PBE gives antifluorite Li2Se ([111] axis strained uniaxially by +2%) an energy relative to the unstrained cell of 1.321 meV/atom and a uniaxial stress, positive in tension of 1.254 GPa. PBEsol predicts that ordered Sc0.5In0.5N (space group P4/mmm) ((001) plane strained biaxially by -3%, remaining dimensions unchanged) has an energy relative to the unstrained cell of 35.91 meV/atom and a mean in-plane stress, positive in tension of -17.21 GPa. PBEsol predicts that O3-NaCoO2 (space group R-3m) (+1% biaxial strain in the (0001) plane, other dimensions held) has an energy relative to the unstrained cell of 2.155 meV/atom and a mean in-plane stress, positive in tension of 4.127 GPa. GFN1-xTB (tight binding) gives diamond cubic Sn ((001) plane strained biaxially by -3%, remaining dimensions unchanged) an energy relative to the unstrained cell of 25.55 meV/atom and a mean in-plane stress, positive in tension of -4.226 GPa. LDA predicts that zinc-blende CdS (space group F-43m) (+2% biaxial strain in the (111) plane, other dimensions held) has an energy relative to the unstrained cell of 8.618 meV/atom and a mean in-plane stress, positive in tension of 2.717 GPa. LAK predicts that alpha-Mg3Sb2 (+3% biaxial strain parallel to (0001)) has an energy relative to the unstrained cell of 15.01 meV/atom and a mean in-plane stress, positive in tension of 2.832 GPa. LDA predicts that cubic BAs ([111] axis strained uniaxially by +2.4%) has an energy relative to the unstrained cell of 7.874 meV/atom and a uniaxial stress, positive in tension of 7.816 GPa. GFN1-xTB (tight binding) predicts that SnSi5 (space group I-4m2) (+3% biaxial strain parallel to (001)) has an energy relative to the unstrained cell of 13.81 meV/atom and a mean in-plane stress, positive in tension of 3.068 GPa. GFN1-xTB (tight binding) gives B2NP (space group P-4m2) ([001] axis strained uniaxially by +0.5%) an energy relative to the unstrained cell of 0.272 meV/atom and a uniaxial stress, positive in tension of 1.961 GPa. PBEsol gives LiF (+1.5% strain along [001], no Poisson relaxation) an energy relative to the unstrained cell of 0.642 meV/atom. PET-MAD-S 1.6 (machine-learned potential) gives cubic SnMg2 (+3% biaxial strain parallel to (001)) an energy relative to the unstrained cell of 12.70 meV/atom and a mean in-plane stress, positive in tension of 2.519 GPa. PBE gives ordered Sc0.5Ga0.5N (space group R-3m) ((0001) plane strained biaxially by +2%, remaining dimensions unchanged) an energy relative to the unstrained cell of 12.80 meV/atom and a mean in-plane stress, positive in tension of 9.456 GPa. PET-OMat-S (machine-learned potential) gives rock-salt ZrN (space group Fm-3m) (-2.25% biaxial strain in the (001) plane, other dimensions held) an energy relative to the unstrained cell of 24.91 meV/atom and a mean in-plane stress, positive in tension of -15.68 GPa. GFN1-xTB (tight binding) predicts that Pd (space group Fm-3m) (+2.25% biaxial strain in the (001) plane, other dimensions held) has an energy relative to the unstrained cell of 15.29 meV/atom and a mean in-plane stress, positive in tension of 5.995 GPa. LDA predicts that antifluorite Rb2Te ([001] axis strained uniaxially by -1%) has an energy relative to the unstrained cell of 0.331 meV/atom and a uniaxial stress, positive in tension of -0.162 GPa. MACE-MPA-0 (machine-learned potential) predicts that In2GaN3 (space group P-3m1) (+3% biaxial strain in the (0001) plane, other dimensions held) has an energy relative to the unstrained cell of 26.49 meV/atom and a mean in-plane stress, positive in tension of 10.99 GPa.